According to r²SCAN, TlAgRuF6 in C2 has an electric field gradient Vzz at Tl of -2.63 ×10²¹ V/m², an EFG asymmetry parameter η at the Tl site of 0.58, an electric field gradient Vzz at Ag of -5.77 ×10²¹ V/m², an EFG asymmetry parameter η at the Ag site of 0.92, an electric field gradient Vzz at Ru of 24.0 ×10²¹ V/m² and an EFG asymmetry parameter η at the Ru site of 0.14.

At the r2SCAN+rVV10 level, C2H12Cl2N8O10Sr in P-1 shows an electric field gradient Vzz at Sr of 3.82 ×10²¹ V/m², an EFG asymmetry parameter η at the Sr site of 0.69, an absolute value of the nuclear quadrupole coupling constant of strontium of 28.2 MHz and a highest pure quadrupole resonance frequency of strontium of 4.51 MHz.

According to r²SCAN, SrCrN3 in Cmcm has an electric field gradient Vzz at Sr of 2.42 ×10²¹ V/m², an EFG asymmetry parameter η at the Sr site of 0.47, an absolute value of the nuclear quadrupole coupling constant of strontium of 17.9 MHz, a highest pure quadrupole resonance frequency of strontium of 2.93 MHz, an electric field gradient Vzz at Cr of -2.33 ×10²¹ V/m² and an EFG asymmetry parameter η at the Cr site of 0.18.

According to r²SCAN, CaTa2Ir2 in I4/mmm has an electric field gradient Vzz at Ca of 1.26 ×10²¹ V/m², an EFG asymmetry parameter η at the Ca site of 0.00, an absolute value of the nuclear quadrupole coupling constant of calcium of 1.24 MHz, a highest pure quadrupole resonance frequency of calcium of 0.267 MHz, an electric field gradient Vzz at Ta of 24.2 ×10²¹ V/m² and an EFG asymmetry parameter η at the Ta site of 0.00.

According to r²SCAN, La3Cu4Ga2 in C2/m has an electric field gradient Vzz at Ga of 2.53 ×10²¹ V/m², an EFG asymmetry parameter η at the Ga site of 0.15, an absolute value of the nuclear quadrupole coupling constant of gallium of 10.5 MHz and a highest pure quadrupole resonance frequency of gallium of 5.26 MHz.

According to r2SCAN+rVV10, Re2NaO2Cl6 in Immm has an electric field gradient Vzz at Na of -0.14 ×10²¹ V/m², an EFG asymmetry parameter η at the Na site of 0.40, an absolute value of the nuclear quadrupole coupling constant of sodium of 0.344 MHz, a highest pure quadrupole resonance frequency of sodium of 0.176 MHz, an electric field gradient Vzz at Re of -59.4 ×10²¹ V/m² and an EFG asymmetry parameter η at the Re site of 0.15.

At the r²SCAN level, PdAgF6 in Cc shows an electric field gradient Vzz at Ag of -19.4 ×10²¹ V/m² and an EFG asymmetry parameter η at the Ag site of 0.58.

According to r2SCAN+rVV10, Pb6PoSe5 in C2/m has an electric field gradient Vzz at Po of -4.12 ×10²¹ V/m² and an EFG asymmetry parameter η at the Po site of 0.58.

At the r2SCAN+U level, SnCrGaO6 in P4_2nm shows an electric field gradient Vzz at Ga of 2.57 ×10²¹ V/m², an EFG asymmetry parameter η at the Ga site of 0.41, an absolute value of the nuclear quadrupole coupling constant of gallium of 10.6 MHz, a highest pure quadrupole resonance frequency of gallium of 5.46 MHz, an electric field gradient Vzz at Cr of 7.43 ×10²¹ V/m² and an EFG asymmetry parameter η at the Cr site of 0.17.

According to r2SCAN+rVV10, URbS3 in Pm-3m has an electric field gradient Vzz at Rb of 0.00 ×10²¹ V/m², an electric field gradient Vzz at U of 0.00 ×10²¹ V/m², an electric field gradient Vzz at S of 0.183 ×10²¹ V/m², an EFG asymmetry parameter η at the S site of 0.00, an absolute value of the nuclear quadrupole coupling constant of sulfur of 0.307 MHz and a highest pure quadrupole resonance frequency of sulfur of 0.154 MHz.

At the r²SCAN level, Sr2Rh9B6 in P6/mmm shows an electric field gradient Vzz at Sr of 10.5 ×10²¹ V/m², an EFG asymmetry parameter η at the Sr site of 0.00, an absolute value of the nuclear quadrupole coupling constant of strontium of 77.1 MHz and a highest pure quadrupole resonance frequency of strontium of 12.8 MHz.

According to r²SCAN, InAg3Sr in Cm has an electric field gradient Vzz at Sr of 3.49 ×10²¹ V/m², an EFG asymmetry parameter η at the Sr site of 0.74, an absolute value of the nuclear quadrupole coupling constant of strontium of 25.7 MHz, a highest pure quadrupole resonance frequency of strontium of 4.10 MHz, an electric field gradient Vzz at In of -8.76 ×10²¹ V/m² and an EFG asymmetry parameter η at the In site of 0.59.

According to r²SCAN, SnCu3SeS3 in Cm has an electric field gradient Vzz at Sn of -1.00 ×10²¹ V/m², an EFG asymmetry parameter η at the Sn site of 0.41, an electric field gradient Vzz at Se of 25.4 ×10²¹ V/m² and an EFG asymmetry parameter η at the Se site of 0.01.

At the r²SCAN level, Sr3Ge2B6O16 in P-1 shows an electric field gradient Vzz at Ge of 3.42 ×10²¹ V/m², an EFG asymmetry parameter η at the Ge site of 0.67, an absolute value of the nuclear quadrupole coupling constant of germanium of 16.2 MHz and a highest pure quadrupole resonance frequency of germanium of 2.60 MHz.

According to r2SCAN+rVV10, RbCs4Cl5 in Immm has an electric field gradient Vzz at Rb of -1.74 ×10²¹ V/m², an EFG asymmetry parameter η at the Rb site of 0.73, an absolute value of the nuclear quadrupole coupling constant of rubidium of 5.61 MHz and a highest pure quadrupole resonance frequency of rubidium of 3.04 MHz.

At the r²SCAN level, Ir2CaGe2 in P4/nmm shows an electric field gradient Vzz at Ca of 0.79 ×10²¹ V/m², an EFG asymmetry parameter η at the Ca site of 0.00, an absolute value of the nuclear quadrupole coupling constant of calcium of 0.784 MHz and a highest pure quadrupole resonance frequency of calcium of 0.168 MHz.